Computed values

DD-PBE0 on HSE06 geometries run on aluminum nitride (AlN), vacancy-lithium pair (V_N–Li_Al), charge 0, spin 1/2, about Cs symmetry, nucleus: N with 4 Al at 1.84 to 1.93 Å, 3.14 Å from the atom with the most spin, mean of 2 alike finished: isotropic ¹⁴N hfcc = 5.09 MHz, axial part b of the ¹⁴N hyperfine interaction (A∥ = a_iso + 2b) = 1.39 MHz, e²Qq/h (¹⁴N) = 0.40 MHz, spin-up minus spin-down electron count in the atom's Voronoi cell = 0.027 electrons
DFT-HSE06 run on monoclinic hafnium oxide, nitrogen-silicon pair (N_i–Si_Hf), charge +2, spin 1/2, about C1 symmetry, nucleus: N with 2 O at 1.30 to 1.32 Å and 1 Si at 1.78 Å, part of the defect and with the most spin finished: isotropic ¹⁴N hfcc = 40.2 MHz, axial part b of the ¹⁴N hyperfine interaction (A∥ = a_iso + 2b) = 37.2 MHz, e²Qq/h (¹⁴N) = 4.81 MHz, η_Q = 0.56, spin-up minus spin-down electron count in the atom's Voronoi cell = 0.586 electrons, s-projected spin magnetization within the atom's PAW sphere = 0.022 electrons
DFT-HSE06 run on gallium nitride (GaN), manganese-calcium pair (Mn_Ga–Ca_Ga), charge +1, spin 1, about Cs symmetry, nucleus: N with 1 Mn at 1.82 Å and 3 Ga at 2.02 to 2.03 Å, 1.82 Å from the atom with the most spin, mean of 2 alike finished: isotropic ¹⁴N hfcc = -3.24 MHz, axial part b of the ¹⁴N hyperfine interaction (A∥ = a_iso + 2b) = -2.40 MHz, e²Qq/h (¹⁴N) = 1.25 MHz, η_Q = 0.05, spin-up minus spin-down electron count in the atom's Voronoi cell = -0.059 electrons, s-projected spin magnetization within the atom's PAW sphere = -0.004 electrons
DFT-HSE06 run on h-BN [P63/mmc], O on N's site next to interstitial H, at the measured lattice, charge +1, spin 1/2, about Cs symmetry, nucleus: N with 3 B at 1.46 Å, 1.81 Å from the atom with the most spin finished: isotropic ¹⁴N hfcc = 21.1 MHz, axial part b of the ¹⁴N hyperfine interaction (A∥ = a_iso + 2b) = 9.07 MHz, e²Qq/h (¹⁴N) = 0.90 MHz, η_Q = 0.04, spin-up minus spin-down electron count in the atom's Voronoi cell = 0.163 electrons, s-projected spin magnetization within the atom's PAW sphere = 0.009 electrons
PBEsol on HSE06 geometries run on sinoite (disilicon dinitride oxide), carbon-boron pair (C_N–B_Si), charge -1, spin 1/2, about C1 symmetry, nucleus: N with 3 Si at 1.72 to 1.73 Å, 2.83 Å from the atom with the most spin finished: isotropic ¹⁴N hfcc = 7.54 MHz, axial part b of the ¹⁴N hyperfine interaction (A∥ = a_iso + 2b) = 1.64 MHz, e²Qq/h (¹⁴N) = -1.90 MHz, spin-up minus spin-down electron count in the atom's Voronoi cell = 0.033 electrons
r2SCAN on HSE06 geometries run on β-silicon nitride [P63/m, #176], silicon-oxygen pair (Si_N–O_N), charge -1, spin 1/2, on the N site with 3 Si at a mean 1.74 Å and the N site with 3 Si at a mean 1.74 Å, about C1 symmetry, nucleus: N with 3 Si at 1.65 to 1.75 Å, 1.75 Å from the atom with the most spin (remark: in a test radical the isotropic part was over 25% off the all-electron value) finished: isotropic ¹⁴N hfcc = 10.4 MHz, axial part b of the ¹⁴N hyperfine interaction (A∥ = a_iso + 2b) = 1.87 MHz
DFT-HSE06 run on θ-alumina [C2/m, #12], silicon-nitrogen pair (Si_Al–N_O), charge +1, spin 1/2, on the Al site with 4 O at a mean 1.77 Å and the O site with 3 Al at a mean 1.79 Å, about C1 symmetry, nucleus: N with 1 Si at 1.72 Å and 2 Al at 1.86 to 1.97 Å, part of the defect and with the most spin finished: isotropic ¹⁴N hfcc = 26.9 MHz, axial part b of the ¹⁴N hyperfine interaction (A∥ = a_iso + 2b) = 39.9 MHz, e²Qq/h (¹⁴N) = 4.99 MHz, η_Q = 0.29, spin-up minus spin-down electron count in the atom's Voronoi cell = 0.830 electrons, s-projected spin magnetization within the atom's PAW sphere = 0.020 electrons